Computed values

[r2SCAN+SOC] paramontroseite vanadium(IV) oxide: near-Fermi-level density of states (DOS, window half-width ≈ 0.4 eV) = 0.417 states/eV per atom, highest spin moment of any atom = 1.098 μB, largest magnitude of the atomic orbital moment μ_L = 0.020 μB
[DFT (LDA)] Ni4Sn5Ge3 (P-43m), +2.4% uniaxial strain parallel to [001] (remark: doubtful): near-Fermi-level density of states (DOS, window half-width ≈ 0.4 eV) = 0.365 states/eV per atom